Simulation summary

Within ωB97M-V//r2SCAN+rVV10 with a CCSD(T) cluster correction, the reaction O-H* + AlEt3 → O-AlEt2* + C2H6 (first ligand exchange) on α-cristobalite SiO2(101) with 4.9 single Si-OH groups per nm² (1.63 nm² cell) (remark: not checked against measurements) is found to have an adsorption energy before reaction (negative if bound) of -1.35 eV, a reaction energy (from the separated reactants to the separated products) of -2.18 eV, a reaction energy (from the separated reactants to the adsorbed products, before desorption) of -2.54 eV and a desorption energy of the gaseous product of 0.36 eV.